Calculated properties

compound & case & functional & remark & shortest bond from adsorbate Cl to surface Hf [Å] & shortest bond from adsorbate Si to surface O [Å] & largest change in Si-Cl bond length on adsorption [Å] & largest change in Si-Si bond length on adsorption [Å] \\
\hline
Si2Cl6(ads) on bare monoclinic-phase HfO2(001) & not dissociated, surface concentration 0.95E14 cm-2 & r2SCAN+rVV10 & the surface is metastable, as it has a lower form; at best metastable, as a reacted form is lower in r2SCAN+rVV10 & 2.60 & 1.75 & 0.301 & 0.082 \\